| compound | space group | system | theory | result |
|---|---|---|---|---|
| cubic AlGa3Sb4 | #215 | +2.4% axial strain in the [111] direction | PET-MAD-S 1.6+D3(BJ) (machine-learned potential) | energy relative to the unstrained cell 4.703 meV/atom; uniaxial stress, positive in tension 2.167 GPa |
| hexagonal Cu2NiS3 | #187 | - | DFT-PBE | net magnetic moment 0.06 μB per atom |
| hexagonal Y2ScAlO6 | #187 | - | DFT-PBEsol | lattice constant a 3.509 Å; lattice constant c 11.72 Å; density 4.593 g/cm³; mean distance to the nearest neighbour 2.007 Å |
| orthorhombic GeNbO3 | #38 | - | AM05 | density of states within about 0.2 eV of the Fermi level 0.362 states/eV per atom |
| orthorhombic YScAlN3 | #44 | - | DFT (LDA) | lowest optical phonon at the zone centre (negative if imaginary) -224.0 cm⁻¹ |
| trigonal In3GaSe2S2 | #156 | (0001)-plane biaxial strain: +3% | PET-MAD-S 1.6+D3(BJ) (machine-learned potential) | energy relative to the unstrained cell 13.46 meV/atom; mean in-plane stress, positive in tension 2.560 GPa |
| monoclinic CsAuBr2Cl | #8 | - | DFT-PBEsol | mean electron effective mass 0.11 electron masses |
| orthorhombic Zr2GeSiO8 | #35 | - | SevenNet-l3i5 (machine-learned potential) | volume 11.0 Å³ per atom |
| LiCaCrF6 | P-31c | spins ferromagnetic | DFT-r2SCAN | net magnetic moment 0.33 μB per atom |
| tetragonal GeSb2S4 | #119 | - | WC | computed band gap 0.00 eV |
| tetragonal BaCaSn2O6 | #123 | - | DFT-PBEsol | computed band gap 1.30 eV |
| monoclinic Mn3Co2Ni7 | #10 | - | DFT-PBEsol | density of states within about 0.4 eV of the Fermi level 1.288 states/eV per atom; spin polarisation near the Fermi level 20.99 %; largest spin moment on one atom 2.728 μB |